Calculated properties

| Compound | Symmetry | Case | Theory | Remark | Result | experiment |
|---|---|---|---|---|---|---|
| CuNiAl12 | R-3 | - | TM | - | computed bandgap 0.00 eV | - |
| Sb₂STe₂ | No. 8 | - | DFT-LDA | doubtful: it relaxed to a cell whose proportions differ from the given one's by over 8% | volume per atom 27.4 A^3/atom | - |
| ScB3N4 | Imm2 | - | rev-vdW-DF2 | - | computed bandgap 0.00 eV | - |
| SrTa₂O₆ | No. 123 | - | r2SCANh | - | computed bandgap 3.43 eV | SrTa2O6 (orthorhombic, Pnma): band gap 4.4 eV |
| CrFe5Cu2 | I4/mmm | - | GGA-PBEsol | doubtful | net magnetic moment μ 0.80 μB/atom | - |
| LiBi₂NbO₆ | No. 146 | - | GGA-PBEsol | - | E_form -1.96 eV atom⁻¹ | - |
| MgCdGe2As4 | C2 | C2 order | optB88-vdW | doubtful: it includes the strain energy of another functional's geometry | total energy with respect to the I4̄-ordered phase 0.167 meV per atom | - |
| Rb₂CoF₄ | No. 139 | ferromagnetic configuration | GGA-PBEsol | - | volume per atom 16.4 A^3/atom | - |
| LiTlO | No. 186 | - | MACE-MPA-0+D3(BJ) (machine-learned potential) | - | energy difference ΔE with respect to the Pmmn phase 100.0 meV per atom | - |
| In₃GaSe₃S | No. 8 | -2% isotropic strain within the (100) plane | rev-vdW-DF2 | - | electron band mass 0.11 m0 | - |
| Sc₂Rh₄Cu₂B | No. 139 | - | MS0 | - | near-Fermi-level density of states (DOS, window half-width ≈ 0.2 eV) 0.298 states/eV per atom | - |
| PbSbSe2I | C2/m | at 1.5 GPa | r²SCAN | - | electron band mass 0.28 m0 | - |
| InSbSeTe₂ | No. 160 | at 2 GPa | HSE06+D3(BJ) | - | computed bandgap 0.34 eV | - |
| Y₃SnN | No. 221 | - | GGA-PBEsol | - | arithmetic mean of the Voigt and Reuss shear moduli 65.53 GPa; aggregate Young's modulus Y (VRH) 160.6 GPa; elastic constant C11 193.8 GPa; elastic constant C12 49.06 GPa; elastic constant C44 61.32 GPa; Poisson's ratio (Voigt–Reuss–Hill average) 0.225 | - |
| Zr₂Sn | No. 194 | at the lattice parameters of Ti₂Sn | HSE | - | computed bandgap 0.00 eV | - |
| IrPt₅ | No. 12 | at 16 GPa | r²SCAN | - | volume per atom 14.4 A^3/atom | - |